Simulation summary

Calculations on RbAlO2 (space group I-42d) with SevenNet-l3i5 (machine-learned potential) yield a C44 of 21.74 GPa, a Poisson's ratio from the Hill-averaged bulk and shear moduli of 0.323, a longitudinal sound velocity vl (polycrystalline) of 5.367 km/s, a shear sound speed (polycrystalline) of 2.744 km/s and a Debye temperature derived from elastic moduli of 363.4 K. With r2SCAN+rVV10, we obtain for the (10-10) surface of Ni2Zn2Ge (space group #164) (13.6-Å-thick slab) a D(E) averaged from about 0.2 eV below to about 0.2 eV above EF of 0.441 states/eV per atom. With DFT (PBEsol), we obtain for the (010) surface of Ca3Pd4Sn2 (space group C2/m) (9.0 Å film) a surface energy γ of 1.11 J m⁻². With r2SCAN+SOC, we obtain for the (010) surface of PdAuBi4 (space group P21/c) (6.8 Å film) a work function of 4.14 eV.